Computed values

Cs2NaZnF6 in Fm-3m was studied in DFT (LDA) (remark: doubtful: the average over energy may be far from the value at the Fermi level itself, and can even change the other way), where its near-Fermi-level density of states (DOS, window half-width ≈ 0.2 eV) equals 0.960 states/eV per atom.
Within hybrid DFT (HSE06), orthorhombic Sr₂CuAuIn₄ in Amm2, no. 38 (remark: doubtful) is found to have a near-Fermi-level density of states (DOS, window half-width ≈ 0.2 eV) of 0.285 states/eV per atom.